When NbMo3Co3 (P-6m2) (-1.5% uniaxial strain along [11-20]) is calculated with HSEsol, the theoretical electronic band gap is 0.00 eV.
We ran SG4 on CaMgSb2 (I4/mmm) (remark: without LO-TO splitting) and found that its highest-frequency Γ mode without LO–TO splitting is 281 cm^-1.
We ran optB88-vdW on HgCd4S5 (I-4) and found that its hole eff. mass (directional harmonic avg.) is 0.225 m0.
When La2TiN2Se2 (I4/mmm) is calculated with MGGAC, the theoretical E_g^dir is 0.814 eV.